Calculated properties

monoclinic Cd2Zn2Te3S (No. 8) was studied in DFT-PBEsol, where its atomic volume equals 28.6 Å3/atom.
A neutral tin interstitial in hexagonal Mg6CoSn2 (No. 189) (27-atom cell, chemical potentials of the pure elements) was studied in vdW-DF-cx (remark: doubtful: it includes the strain energy of another functional's geometry), where its E_f equals 1.25 eV.
Within DSH, a neutral vacancy on the oxygen sublattice (site 8 of 8) in triclinic SrUSe2O8 (No. 2) (24-atom host supercell) (remark: doubtful) is found to have a calculated maximum bandgap in the neighbourhood of the Fermi energy of 3.608 eV.
Yttrium substituting for tungsten (site 2 of 2) in γ-WO3 (1 in every 8 substituted) was studied in DSH, where its calculated gap between the highest occupied and lowest unoccupied levels equals 2.919 eV, its total spin magnetic moment of the cell equals 3 Bohr magnetons and its largest local spin magnetic moment μ_spin equals 0.810 Bohr magnetons.
tetragonal Ti8Ta4Co3Ni (No. 139) was studied in MACE-MPA-0 (machine-learned potential), where its bulk modulus K equals 158 GPa.
rhombohedral Ga6AlAs6Sb (No. 160) was studied in DFT (r2SCAN), where its a-axis length equals 4.057 Å and its unit-cell edge length c equals 69.57 Å.
a monoclinic Ni6AuZn5(001) slab (No. 10) (6.2 Å thin film) was studied in DFT (r2SCAN) (remark: doubtful: the cell's symmetry or starting geometry may have kept it from a lower structure), where its E_surf equals 1.78 J m⁻².
rhombohedral HfTi7C4N4 (No. 160) was studied in DFT-PBEsol, where its ΔH_f equals -1.43 eV atom⁻¹.
Within hybrid DFT (HSE06), the (111) surface of Ti6CSb2 (Fm-3m) (4.8 Å film) (remark: doubtful) is found to have a calculated energy band gap of 0.28 eV.
Within r2SCAN+rVV10, neutral antisite lead on the lithium sublattice in CsCl-type LiPb (supercell size: 32 atoms, chemical potential limit: Pb-rich) is found to have an E_f of 0.71 eV.
Within hybrid DFT (HSE06), a neutral Si vacancy (site 6 of 7) in GeSi15 (R3) (32-atom cell, Si-rich) (remark: doubtful: it includes the strain energy of another functional's geometry) is found to have an E_f of 2.56 eV.
Within HSE06+D3(BJ), neutral antisite tantalum on the niobium sublattice in orthorhombic TaNb2WS8 (No. 44) (24-atom cell, chemical potentials of the pure elements) (remark: doubtful: it includes the strain energy of another functional's geometry) is found to have an E_f of -0.22 eV.
TiCu3Al2 (P63/mmc) was studied in SG4 (remark: doubtful: it includes the strain energy of another functional's geometry), where its ΔH_f equals -0.26 eV atom⁻¹.
Within DFT-PBEsol, monoclinic MgHgSe2 (No. 8) is found to have a Voigt–Reuss–Hill shear modulus of 14.28 GPa, an E_Hill of 39.03 GPa, a ν_VRH of 0.367, a polycrystalline longitudinal sound velocity of 3.427 km/s, a polycrystalline shear wave velocity of 1.573 km/s and a Θ_D (elastic) of 174.7 K.
Within vdW-DF3-opt2, ZrPt2S6 (C2/m) is found to have a calculated energy band gap of 0.88 eV.
Nitrogen substituting for carbon in hexagonal Hf4AuC2S (No. 187) (1 in every 8 substituted) was studied in AM05, where its near-Fermi-level density of states (DOS, window half-width ≈ 0.4 eV) equals 0.423 states/eV per atom.